First-principles data

Formula, Space group, Theory, Result
orthorhombic CsLiY₂Te₄, "Cmcm, no. 63", r2SCAN+rVV10, closest Li–Te contact distance 2.67 angstrom; closest Y–Te contact distance 3.06 angstrom; closest Cs–Te contact distance 3.64 angstrom
monoclinic cesium tetrabromomercurate(II), "P2₁/c, no. 14", r2SCAN+rVV10, closest Hg–Br contact distance 2.60 angstrom; closest Cs–Br contact distance 3.55 angstrom
monoclinic Rb₆Br₅F, "C2/m, no. 12", r2SCAN+rVV10, closest Rb–F contact distance 3.01 angstrom; closest Rb–Br contact distance 3.32 angstrom
orthorhombic Rb₃CuBr₅, "Ibam, no. 72", r2SCAN+rVV10, closest Cu–Br contact distance 2.37 angstrom; closest Rb–Br contact distance 3.32 angstrom
trigonal Ti₄Sn₂CP, "P3̄m1, no. 164", r2SCAN meta-GGA, closest Ti–C contact distance 2.18 angstrom; closest Ti–P contact distance 2.37 angstrom; closest Ti–Sn contact distance 2.92 angstrom
Y6Ni13Al4, Im-3m, r2SCAN meta-GGA, closest Ni–Al contact distance 2.46 angstrom; closest Y–Ni contact distance 2.68 angstrom
C15H6F3NO6S, P-1, r2SCAN+rVV10, closest O–S contact distance 1.42 angstrom
orthorhombic Fr₂VAs₂, "Ibam, no. 72", r2SCAN+rVV10, closest V–As contact distance 2.42 angstrom; closest Fr–As contact distance 3.63 angstrom
tetragonal CrAgAl₂, "P4/mmm, no. 123", r2SCAN meta-GGA, closest Cr–Al contact distance 2.61 angstrom; closest Ag–Al contact distance 2.83 angstrom
monoclinic HgPdBr₆, "C2/m, no. 12", r2SCAN+rVV10, closest Pd–Br contact distance 2.49 angstrom; closest Hg–Br contact distance 2.73 angstrom
rhombohedral NaMg₃(CO₃)₄, "R32, no. 155", r2SCAN meta-GGA, closest C–O contact distance 1.27 angstrom; closest Mg–O contact distance 2.02 angstrom; closest Na–O contact distance 2.45 angstrom
cubic Ga₄SnBi, "F4̄3m, no. 216", r2SCAN meta-GGA, shortest Ga–Ga distance 2.85 angstrom; closest Ga–Bi contact distance 3.35 angstrom; closest Ga–Sn contact distance 3.35 angstrom
monoclinic C₈H₉F₂N₃O₄, "P2₁, no. 4", r2SCAN+rVV10, closest C–F contact distance 1.39 angstrom
orthorhombic Zr₃Pd₂N, "Cmmm, no. 65", r2SCAN meta-GGA, closest Zr–N contact distance 2.29 angstrom; closest Zr–Pd contact distance 2.60 angstrom
tetragonal Ag₄Au₄In, "I4/mmm, no. 139", r2SCAN meta-GGA, shortest Ag–Ag distance 2.90 angstrom; shortest Au–Au distance 2.90 angstrom; closest Au–In contact distance 2.94 angstrom
monoclinic Ca₂NiWO₆, "C2/m, no. 12", r2SCAN+U, closest W–O contact distance 1.91 angstrom; closest Ni–O contact distance 2.04 angstrom; closest Ca–O contact distance 2.31 angstrom
orthorhombic LiPuZrSe₄, "Imma, no. 74", r2SCAN+rVV10, closest Li–Se contact distance 2.55 angstrom; closest Zr–Se contact distance 2.68 angstrom; closest Pu–Se contact distance 2.88 angstrom
tetragonal AgIn₃As₂S₂, "P4̄m2, no. 115", r2SCAN+rVV10, closest In–S contact distance 2.52 angstrom; closest Ag–S contact distance 2.54 angstrom; closest In–As contact distance 2.61 angstrom
CaPdAl3, P21/m, r2SCAN meta-GGA, closest Pd–Al contact distance 2.47 angstrom; closest Ca–Pd contact distance 3.08 angstrom
orthorhombic Ce₂IrPdGe₄, "Amm2, no. 38", r2SCAN meta-GGA, closest Ir–Ge contact distance 2.40 angstrom; closest Pd–Ge contact distance 2.45 angstrom; closest Ce–Ge contact distance 3.23 angstrom
Sc4Co3Cu, P4/mmm, r2SCAN meta-GGA, closest Sc–Co contact distance 2.69 angstrom; closest Sc–Cu contact distance 2.81 angstrom
ScMoO2, C2/c, r2SCAN+U, closest Sc–O contact distance 2.11 angstrom; closest Mo–O contact distance 2.13 angstrom
MgFeAlO4, P4122, r2SCAN+U, closest Al–O contact distance 1.92 angstrom; closest Mg–O contact distance 1.96 angstrom; closest Fe–O contact distance 2.03 angstrom
La6P2NSe3, C2/m, r2SCAN+rVV10, closest La–N contact distance 2.73 angstrom; closest La–P contact distance 2.93 angstrom; closest La–Se contact distance 3.04 angstrom